At the r2SCAN+rVV10 level, SnAg₂BaSe₂S₂ (C2, No. 5) shows an energy above hull of 4 meV/atom, a cohesive energy of 3.84 eV/atom, a density of 5.49 g/cm³ and a formation energy with spin-orbit coupling of -0.891 eV/atom. According to r2SCAN with spin–orbit coupling, AuCaSb (P6₃/mmc, No. 194) (remark: The undoped crystal's own electrons and holes change the coefficient by 10 μV/K or more up to 10²⁰ per cm³ at 300 K, up to 10²⁰ at 600 K and up to 10²⁰ at 900 K, and the second set's often at heavier doping and lower temperature too. Those values, of which some even have their sign reversed, hang on the overlap, and on giving electrons and holes the same relaxation time. r2SCAN can close a real gap) has a undoped conductivity over relaxation time (a, 300 K) of 34 ×10¹⁸ per Ω m s, a undoped conductivity over relaxation time (a, 600 K) of 41 ×10¹⁸ per Ω m s, a undoped conductivity over relaxation time (a, 900 K) of 48 ×10¹⁸ per Ω m s, a undoped conductivity over relaxation time (c, 300 K) of 3.2 ×10¹⁸ per Ω m s, a undoped conductivity over relaxation time (c, 600 K) of 4.0 ×10¹⁸ per Ω m s and a undoped conductivity over relaxation time (c, 900 K) of 5.4 ×10¹⁸ per Ω m s. At the r2SCAN level, SmPdZn (P-62m) shows a plasma energy of 3.8 eV, a root mean square Fermi speed of 0.40 ×10⁶ m/s, a states of both spins at Fermi level of 0.71 per eV per atom, an electron phonon coupling lambda of 0.68, a transport electron phonon coupling of 0.70 and a phonon energy below which half of the transport coupling lies of 10 meV. At the r2SCAN level, LaGaZrO5 (C2/c) shows a strongest Raman line of 314 cm-1, a strongest Raman line percent of area of 19, a strongest Raman line efficiency of 96 ×10⁻⁹ per cm per sr, a total Raman efficiency of 500 ×10⁻⁹ per cm per sr and a mean electronic permittivity of 4.05. At the r2SCAN+rVV10 level, CrAsSe₄ (C2/m, No. 12) (at T = 600 K) (remark: metallic, and in good metals electrons carry most of the heat; the lattice part leaves out scattering by electrons, so may be too high) shows a lattice thermal conductivity of 2.9 W/(m K), an isotopically pure lattice thermal conductivity of 2.9 W/(m K), a lattice thermal conductivity in 100 nm grains of 2.4 W/(m K), a lattice thermal diffusivity of 1.6 mm²/s, an isochoric heat capacity of 1.87 MJ/(m³ K) and a heat capacity weighted anharmonic linewidth percent of frequency of 3.0. At the r2SCAN+U level, FeSc2VO6 (P1) (remark: without LO-TO splitting) shows a highest zone-center phonon of 672 cm⁻¹. In experiments on NiMgSiO4 (Pnma), the static permittivity is 6.61 (olivine, ceramic, microwave frequency, 91.1% dense, Hakki-Coleman resonator). According to r2SCAN+U and HSE06, NiMgSiO₄ (Pnma, No. 62) has a static dielectric constant of 7.0. According to r2SCAN+rVV10, AuAgK₂Te₂ (P6̄m2, No. 187) (at T = 300 K) has a median free path (heat carriers) of 24 nm, a median speed (heat carriers) of 1.7 km/s and a median lifetime (heat carriers) of 12 ps.